| Formula | System | Method | Remark | Result |
|---|---|---|---|---|
| non-crystalline In-Zn oxide of metal composition In:Zn = 2:1 | O atom (bonded to 4 In; 2.67 Å from the defect) at an O vacancy with one H 2.5 Å away (charge -1; as H on metal; the missing O was bonded to 4 In; the metals nearest to the vacant site are In at 1.6 Å, In at 1.9 Å, In at 2.4 Å, In at 2.6 Å and Zn at 3.6 Å) | LAK on r²SCAN geometries | such values missed their lab check; a learned potential made the glass; it may ionize in a larger cell; metals trap two of the electrons, and in HSE06 such forms are almost never as stable as charge +1 | quadrupole coupling C_Q of ¹⁷O -2.10 MHz |
| amorphous In-Ga-Zn oxide (In:Ga:Zn = 1:3:6) | O atom (bonded to 3 Zn; 2.74 Å from the defect) at an O vacancy (charge 0; the missing O was bonded to 4 Zn; nearest metals Zn at 1.6 Å, Zn at 1.8 Å, Zn at 1.8 Å, Zn at 2.9 Å and Zn at 3.1 Å) | HSE06 on r²SCAN geometries | such values missed their lab check; a learned potential made the glass | quadrupole coupling C_Q of ¹⁷O 3.16 MHz |
| amorphous In-Ga oxide (In:Ga = 1:1) | O atom (bonded to 4 Ga; to 3 Ga without the defect; 2.28 Å from the defect) at an O vacancy holding two H (charge +2; as one H on metal and a hydroxyl; the missing O was bonded to 3 Ga; nearest metals Ga at 1.9 Å, Ga at 2.0 Å, Ga at 2.4 Å, In at 3.3 Å and Ga at 3.3 Å) | HSE06 on r²SCAN geometries | such values missed their lab check; a learned potential made the glass | quadrupole coupling C_Q of ¹⁷O 2.81 MHz |
| non-crystalline Ga-Zn oxide of metal composition Ga:Zn = 1:2 | O atom (bonded to 1 Ga and 3 Zn at 1.90 to 2.23 Å), defect-free, quenched sample 6 | LAK on r²SCAN geometries | such values missed their lab check; a learned potential made the glass | quadrupole coupling C_Q of ¹⁷O -2.18 MHz |
| amorphous In-Ga-Zn-O (In:Ga:Zn = 2:1:3) | O atom (bonded to 2 Ga and 1 Zn; 3.09 Å from the defect) at an O vacancy (charge 0; the missing O was bonded to 2 In and 2 Zn; nearest metals In at 1.3 Å, Zn at 2.1 Å, In at 2.4 Å, Zn at 3.1 Å and Zn at 3.1 Å) | HSE06 on r²SCAN geometries | such values missed their lab check; a learned potential made the glass | quadrupole coupling C_Q of ¹⁷O 5.15 MHz |
| amorphous In-Ga-Zn-O (In:Ga:Zn = 2:1:2) | O atom (bonded to 1 In, 1 Ga and 2 Zn; 3.41 Å from the defect) at an O vacancy (charge 0; the missing O was bonded to 2 In and 1 Zn; nearest metals In at 1.9 Å, Zn at 2.3 Å, Zn at 2.6 Å, In at 2.7 Å and Zn at 3.2 Å) | LAK on r²SCAN geometries | such values missed their lab check; a learned potential made the glass; it may ionize in a larger cell | quadrupole coupling C_Q of ¹⁷O 1.43 MHz |
| non-crystalline In-Ga oxide of metal composition In:Ga = 1:2 | O atom (neighbours Ga at 1.81 Å (which has 4 O), Ga at 1.83 Å (4 O), Ga at 2.04 Å (4 O); 2.42 Å from the defect) at an O vacancy holding two H (charge 0; as two H on metals; the missing O was bonded to 1 In and 2 Ga; nearest metals Ga at 2.0 Å, Ga at 2.2 Å, In at 2.3 Å, Ga at 2.8 Å and Ga at 3.5 Å) | LAK on r²SCAN geometries | such values missed their lab check; a learned potential made the glass | quadrupole coupling C_Q of ¹⁷O 5.61 MHz; field-gradient asymmetry η 0.64 |
| non-crystalline Ga-Zn oxide of metal composition Ga:Zn = 5:1 | O atom (bonded to 2 Ga and 1 Zn; to 3 Ga without the defect; 2.92 Å from the defect) at an O vacancy (charge 0; the missing O was bonded to 2 Ga and 1 Zn; nearest metals Ga at 1.3 Å, Zn at 1.8 Å, Ga at 2.4 Å, Ga at 2.9 Å and Zn at 3.5 Å) | HSE06 on r²SCAN geometries | such values missed their lab check; a learned potential made the glass | quadrupole coupling C_Q of ¹⁷O 4.67 MHz |